Computed values

HSE06 (relaxed in HSE06) run on interstitial hydrogen in amorphous gallium zinc oxide (Ga:Zn = 5:1), model 7 (174 atoms/cell), Fermi level at E_C, reservoir ½H2 (remark: a learned potential made the glass; not checked against measurements) finished: defect formation energy at the lowest-energy site, q = +1 = -0.08 eV